{"formula": "Li5Sn2", "sg": "R-3m", "case": "(10-14) surface", "xc": "r2SCAN+rVV10", "work function Φ [eV]": 3.34}
{"formula": "NaAg2Zn3", "sg": "P6/mmm", "xc": "Meep, on r2SCAN", "wire-grid polarizer extinction ratio at 365 nm [dB]": 19.7, "transmittance of the wire-grid polariser at a wavelength of 365 nm [%]": 67}
{"formula": "AgAlSiTe4", "sg": "I-4", "xc": "r²SCAN", "electronic part of the relative permittivity at the r²SCAN level": 8.42}
{"formula": "zirconium palladium nitride Zr₄Pd₂N", "sg": "Fd3̄m", "xc": "r²SCAN", "root mean square Fermi velocity [10⁵ m/s]": 2.09, "Drude plasma frequency for E ∥ a [eV]": 2.04, "plasma frequency along the b axis [eV]": 2.04, "plasma frequency along the c axis [eV]": 2.04}
{"formula": "silver aluminum sulfide", "sg": "P3m1", "xc": "a photodiode's simulation (drift-diffusion, with HSE06's gap and AMSET on r2SCAN's bands)", "photodetector bandwidth [GHz]": 2.96, "bandwidth × quantum efficiency [GHz]": 2.96, "photodiode saturation current density [A/cm²]": 351.4, "quantum efficiency η at λ = 193 nm [%]": 100}
{"formula": "FeTa3S6", "sg": "P6322", "case": "(0001) surface", "xc": "r²SCAN", "work function Φ [eV]": 4.20}
{"formula": "Tl₂BeGeTe₄", "sg": "I4̄2m", "xc": "r2SCAN+rVV10", "net magnetization [μB/atom]": 0.00}
{"formula": "scandium tungsten carbide Sc₂WC₂", "sg": "C2/c", "xc": "r2SCAN, from the Fermi surface", "direction-averaged plasma frequency [eV]": 3.07}
{"formula": "Sc2Pd3Si2", "sg": "Pbam", "xc": "r²SCAN", "incompressibility [GPa]": 147}
{"formula": "lanthanum hafnate pyrochlore", "xc": "LDA", "mean atomic volume [A^3/atom]": 13.6}
{"formula": "magnesium zinc selenide MgZn₂Se₃", "sg": "Imm2", "xc": "perturbation theory (r2SCAN)", "electronic relative permittivity εel provided to AMSET": 5.6}
{"formula": "bismuth niobium oxide Bi₂₄Nb₂O₄₁", "sg": "P222", "xc": "PBEsol", "mean atomic volume [A^3/atom]": 16.1}